ordered Sn0.25Ge0.75 [R-3, rhombohedral] by PBEsol → density of states N(E) averaged over approximately EF ± 0.2 eV 0.241 states/eV per atom
SrAu4ZnIn, (100)-oriented film, approximately 7 Å thick by HSE06 → density of states N(E) averaged over approximately EF ± 0.2 eV 0.289 states/eV per atom
CaLa4Au5, (110)-oriented film, ~10 Å thick ({110} of the parent cubic lattice), outermost Ca replaced by Li by PBEsol → density of states N(E) averaged over approximately EF ± 0.2 eV 0.840 states/eV per atom
Pd8Ag, (100)-oriented film, ~8 Å thick ({110} of the parent cubic lattice), outermost Pd replaced by Au by r2SCAN → density of states N(E) averaged over approximately EF ± 0.2 eV 0.921 states/eV per atom
ordered Mg0.5Zn0.5Pd [P4/mmm, tetragonal] by r2SCAN → density of states N(E) averaged over approximately EF ± 0.2 eV 0.246 states/eV per atom, average vF 9.879 10⁵ m/s
TaAu5, (10-10)-oriented film, thickness ≈ 13 Å, indexed as {11-20} in the underlying hexagonal cell, Hg substituted for the outermost Au by r2SCAN → density of states N(E) averaged over approximately EF ± 0.2 eV 0.526 states/eV per atom
CoPdSi (100) surface [P4/nmm, tetragonal], 7.0 Å thick film by PBEsol → density of states N(E) averaged over approximately EF ± 0.2 eV 0.933 states/eV per atom
MgZrNi2 [Amm2] by LDA → density of states N(E) averaged over approximately EF ± 0.2 eV 0.703 states/eV per atom, average vF 3.081 10⁵ m/s
TaNiAl2 (110) surface [P4/mmm, tetragonal], 6.0 Å thick film by r2SCAN+rVV10 → density of states N(E) averaged over approximately EF ± 0.2 eV 0.612 states/eV per atom
RhPt5 (100) surface [Cmmm, orthorhombic], 9.7 Å thick film by HSE12 → density of states N(E) averaged over approximately EF ± 0.2 eV 0.887 states/eV per atom
CuAl2Se4 (101) surface [I-42m, tetragonal], 4.8 Å thick film by r2SCAN → density of states N(E) averaged over approximately EF ± 0.2 eV 1.053 states/eV per atom
Sc2HfP2 (101) surface [P4/mbm, tetragonal], 12.7 Å thick film by HSE06 → density of states N(E) averaged over approximately EF ± 0.2 eV 0.577 states/eV per atom
BaAg4Zn4 [I4/m, tetragonal] by HSE06 → density of states N(E) averaged over approximately EF ± 0.2 eV 0.320 states/eV per atom
Ca3Cu4Si2 (010) surface [C2/m, monoclinic], 8.0 Å thick film by AM05 → density of states N(E) averaged over approximately EF ± 0.2 eV 0.607 states/eV per atom
Co3Si2 [P-3m1, trigonal] by r2SCAN → density of states N(E) averaged over approximately EF ± 0.2 eV 0.347 states/eV per atom
TiNbMo4Ru2 [R-3m, rhombohedral] by PBEsol → density of states N(E) averaged over approximately EF ± 0.2 eV 1.086 states/eV per atom
LiMnIrO6 (11-20) surface [P312, trigonal], 10.0 Å thick film by BEEF-vdW → density of states N(E) averaged over approximately EF ± 0.2 eV 0.498 states/eV per atom, spin polarization near the Fermi level 27.17 %, highest spin moment of any atom 2.636 μB
Cu3Al4 (11-20) surface [R-3m, rhombohedral], 7.0 Å thick film by LDA → density of states N(E) averaged over approximately EF ± 0.2 eV 0.426 states/eV per atom
Al5Se8 [F-43m], (001) surface, 5.2 Å film by LDA → density of states N(E) averaged over approximately EF ± 0.2 eV 0.383 states/eV per atom
tetragonal Heusler MnRh2Sb by r2SCAN → density of states N(E) averaged over approximately EF ± 0.2 eV 0.332 states/eV per atom, average vF 6.615 10⁵ m/s, spin polarization near the Fermi level 8.82 %, highest spin moment of any atom 4.055 μB
PtCuAl (110) surface [F-43m, cubic], 8.2 Å thick film by PBEsol → density of states N(E) averaged over approximately EF ± 0.2 eV 0.384 states/eV per atom
HfAu5 (100) surface [C2/m, monoclinic], 17.6 Å thick film by HSE12s (remark: doubtful) → density of states N(E) averaged over approximately EF ± 0.2 eV 0.340 states/eV per atom
Sr2Ir, (110) film, about 8 Å thick, with Co for the outermost Ir by r2SCAN (remark: doubtful: the cell isn't fully relaxed) → density of states N(E) averaged over approximately EF ± 0.2 eV 0.752 states/eV per atom, spin polarization near the Fermi level -36.89 %, highest spin moment of any atom 1.971 μB
ordered IrIn0.2Ga0.8 [P4/mmm, tetragonal] by BEEF-vdW → density of states N(E) averaged over approximately EF ± 0.2 eV 0.278 states/eV per atom